First-principles data

Compound; Case; Theory; Remark; Change in ionisation energy from the bare film (from the bulk band edge, mean of both faces) [eV]
a free-standing (-111) film of 5 cation layers cut from monoclinic (P21/c) ZrO2; with 6 H2O taken up on each face per 44 Å² cell; one-shot HSE06 on r2SCAN+rVV10 orbitals and geometries; "not checked against measurements; some molecules are loosely bound and turn easily; sensitive to the arrangement of H"; -1.53
a free-standing (011) film of 12 cation layers cut from polar orthorhombic (Pca21) Hf0.5Zr0.5O2; polar axis c, Hf and Zr in alternate planes, with 3 H2O taken up on each face and 1 × (H⁺ taken off on the positive face and H⁺ added on the negative face) per 37 Å² cell; one-shot HSE06 on r2SCAN+rVV10 orbitals and geometries; "not checked against measurements; the bare film is only metastable; some molecules are loosely bound and turn easily; sensitive to the arrangement of H"; -0.19
a free-standing (101) film of 5 cation layers cut from tetragonal (P42/nmc) HfO2; indexed on a 3.6 × 3.6 × 5.2 Å cell, with 3 H2O taken up on each face per 45 Å² cell; r2SCAN+rVV10; "not checked against measurements; the bare film is only metastable; it may have no barrier to the lower form; sensitive to the arrangement of H; only metastable"; -1.26
free-standing 6-cation-layer (10-11) slab of hexagonal P-3m1 La2O3; 2×1 slab with H2O adsorbed on both sides, 5 per 55 Å² on each, indexed to a 3.9 × 3.9 × 6.1 Å cell; one-shot HSE06 on r2SCAN+rVV10 orbitals and geometries; "not checked against measurements; sensitive to the arrangement of H"; 3.41